{"formula": "Li3SbO4", "sg": "I4/mmm", "xc": "PBE+rVV10L", "remark": "doubtful: it includes the strain energy of another functional's geometry", "formation energy per atom [eV/atom]": -1.87}
{"formula": "NbMoSe3Te", "sg": "P3m1, #156", "xc": "DFT (LDA)", "remark": "doubtful: it includes the strain energy of another functional's geometry", "formation energy per atom [eV/atom]": -0.66}
{"formula": "Sr8V3Rh2", "sg": "P-4m2, #115", "xc": "DFT-PBE", "formation energy per atom [eV/atom]": 0.53}
{"formula": "hexagonal Laves phase YRu2", "xc": "AM05", "remark": "doubtful: it includes the strain energy of another functional's geometry", "formation energy per atom [eV/atom]": -0.23}